According to DFT-r2SCAN, MgAg$_{7}$In$_{2}$Sn$_{2}$ in I4/mmm, No. 139 has an Im ε$_{inter}$ at ħω = 3 eV of 7.2 and an Im ε$_{inter}$ at ħω = 5 eV of 3.3.

According to DFT-r2SCAN, YZrGa in P4/nmm has an Im ε$_{inter}$ at ħω = 3 eV of 13 and an Im ε$_{inter}$ at ħω = 5 eV of 6.6.